Computed values

Crystal, Symmetry, Case, Functional, Remark, net spin moment [μ_B/atom]
Mo2InGaO8, Imm2, -, LAK, -, 0.17
NaAu3MnTe4, P-43m, on the lattice of NaAu3TiTe4, LDA, -, 0.35
copper(II) tantalate, P4̄2₁m, -, TPSSh, -, 0.11
CoAl₂SeO₈, Cmmm, -, HSEsol, -, 0.08
Fe₃InSn₂, P6/mmm, -, WC, not the ground state, 0.85
TiRhCoCu, F4̄3m, -, SCAN, -, 0.17
InMgTiCl₆, P312, -, GGA-PBEsol, -, 0.11
KLaRu₂O₆, C2/m, -, GGA-PBEsol, -, 0.40
TiCuAl, Imma, -, r²SCAN, -, 0.44
HfFe4Zr, F-43m, +1% uniaxial strain along [001], HSE, -, 1.31
Co3Sn2AgIn2, R3m, on the lattice of Co3Ni2AgIn2, HSE, -, 0.51
VWMoSe₆, P3m1, -, GGA-PBEsol, -, 0.00